Cl-doped (11-22)[1-100] symmetric tilt grain boundary in hcp Ru, solute in place of Ru, solute density per area 4.23 nm⁻² | r2SCAN | minimum Cl-Ru distance 2.31 Å | net atomic charge of the Cl solute from Bader analysis -0.48 e | Δδ<sub>n</sub> (normal expansion, relative to clean GB) 0.08 Å